Simulation summary

Compound; Symmetry; System; Theory; Remark; Result
wurtzite AlN; -; palladium at the aluminum position (Pd(Al)), charge +1, spin 1, about C3v symmetry, nucleus: N with 3 Al at 1.88 to 1.91 Å and 1 Pd at 2.04 Å, 2.04 Å from the atom with the most spin, mean of 3 alike; r2SCAN on HSE06 geometries; -; "quadrupolar coupling constant CQ for nitrogen-14 3.08 MHz; atomic spin population (Voronoi partitioning) 0.322 electrons"
zinc blende InP; -; sulfur–phosphorus complex (S(P)–P(In)), charge +1, atom: In with 1 S at 2.52 Å and 3 P at 2.53 to 2.55 Å, 2.5 Å from the defect; HSE06 ΔSCF on r2SCAN geometries; "such values missed their lab check, which had only other elements; one k-point can split like atoms by about 0.3 eV"; In 3d core-level shift relative to the perfect crystal 0.34 eV
Ga-Zn-O in the amorphous phase (Ga:Zn at. ratio 1:2); -; Zn atom (bonded to 4 O at 1.91 to 2.06 Å), quenched structure 6, no defects; HSE06 on r2SCAN geometries; "such values missed their lab check; a learned potential made the glass"; nuclear quadrupole coupling constant C_Q of ⁶⁷Zn 22.6 MHz
gaseous SiMeBr; -; name: bromo(methyl)silicon; binary-encounter-Bethe (BEB) theory on G0W0 levels//ωB97X-D3(BJ); not checked against measurements; electron energy at the ionization cross section maximum 60 eV
4H-SiC with a nitrided SiO2 dielectric on its polar faces; -; "C atom (bonded to 3 Si at 1.83 to 1.85 Å and 1 Al at 1.91 Å; bonded to the added Al; 4.0 Å into the 4H-SiC from the interface at the Si face (0001) of 4H-SiC) at Al on Si's site with added H (charge 0; 1.5 Å into the 4H-SiC from the interface at the Si face (0001) of 4H-SiC) in a stack"; PBEsol ΔSCF on HSE06 geometries; "atoms' shifts narrowly missed their lab check; one small model of the interface"; "defect-induced shift in the C 1s binding energy of the same atom -0.48 eV; C 1s binding-energy shift excluding final-state screening, vs. the same atom with no defect -0.49 eV; final-state component of the C 1s CLS vs. the same atom in the defect-free cell 0.01 eV"
Mo on Al's site near the interface of amorphous Al2O3 on monolayer MoS2; -; 5.0 Å into the amorphous Al2O3 from interface 1, at a site bonded to 4 O; HSE06+D3(BJ); "one site in one model; this method missed its lab check"; isotropic Mo-95 hyperfine coupling constant of the atom with the largest spin density, charge state +1 76.7 MHz
monoclinic ZrO2; P21/c, #14; fluorine–gallium complex (F(i)–Ga(Zr)), ground-state structure at each charge state q; HSE06 hybrid DFT; not checked against measurements; "thermodynamic transition level ε(0/-2) relative to the valence band maximum at a hydrostatic volumetric strain of -1.5% 2.052 eV; thermodynamic transition level ε(0/-2) relative to the valence band maximum at a hydrostatic volumetric strain of +1.5% 2.157 eV; ε(0/-2) − E_VBM at -2% biaxial (001) strain 2.235 eV; ε(0/-2) − E_VBM at +2% biaxial (001) strain 2.049 eV; (0/-2) charge transition level above the VBM at -1% strain under uniaxial stress along [100] 2.070 eV; (0/-2) charge transition level above the VBM at +1% strain under uniaxial stress along [100] 2.138 eV"
the reaction Co(tmeda)Cl2* → Co(tmeda)Cl* + Cl* on Si-terminated CoSi2(111) precovered with 6.1 Co per nm²; -; 1.49 nm² cell, tmeda: tetramethylethylenediamine; rev-vdW-DF2; "this method missed its lab check on clean surfaces' barriers; the saddle has no imaginary mode on a rigid slab; the clean surface was searched harder than the layer; the clean surface's value is doubtful; it binds differently on the clean surface"; transition-state energy relative to that on the clean surface, both referenced to the gas phase -0.31 eV
Al2SiO5-on-GaN heterostructure with (0001) substrate orientation; -; "N atom (bonded to 1 H at 1.01 Å and 3 Ga at 1.95 to 1.96 Å; bonded to the added H; 6.4 Å into the GaN from the interface at the N face (000-1) of GaN) at interstitial H (charge +1; 5.4 Å into the GaN from the interface at the N face (000-1) of GaN) in a stack"; r2SCAN ΔSCF on HSE06 geometries; "atoms' shifts narrowly missed their lab check; one small model of the interface"; defect-induced shift in the N 1s binding energy of the same atom 1.26 eV
amorphous In-Ga-Zn-O (In:Ga:Zn = 1:3:6); -; "Ga atom (with a share of the trapped electrons; neighbours O at 1.86, 1.90 and 1.98 Å; nearest metal Ga at 2.43 Å; 1.47 Å from the defect) at an O vacancy (charge 0; the missing O was bonded to 2 Ga and 1 Zn; nearest metals Ga at 1.5 Å, Ga at 1.6 Å, Zn at 2.4 Å, Ga at 3.3 Å and Zn at 3.5 Å)"; r2SCAN meta-GGA; "not checked against measurements; a learned potential made the glass; with the core hole its sign may differ"; "ΔEB(Ga 1s, initial state) with respect to the pristine-film Ga average 0.32 eV; initial-state ΔBE(Ga 1s) vs. the same atom without the defect 0.25 eV"
otherwise H-covered 3C-SiC(001)-2×1; -; "reaction SiH2(g) → SiH2* (addition to dangling bonds; the Si atom bridges the two sites) at the two atoms of one dimer (bare Si and bare Si), 1.52 nm² cell"; r2SCAN+rVV10; "not checked against measurements; a structure isn't fully relaxed"; energy of the product at the best site found, relative to the separated reactants -4.01 eV
amorphous In-Ga-Zn-O (In:Ga:Zn = 3:2:1); -; "Ga atom (bonded to 5 O; to 6 O without the defect; 3.68 Å from the defect) at interstitial H (charge -1; as H on metal; nearest metals Ga at 1.7 Å, In at 2.1 Å, In at 2.1 Å, In at 2.9 Å and Ga at 3.2 Å)"; r2SCAN meta-GGA; "such values missed their lab check; a learned potential made the glass; usually not the lowest form at this charge"; "⁷¹Ga C_Q -17.6 MHz; quadrupolar asymmetry 0.78"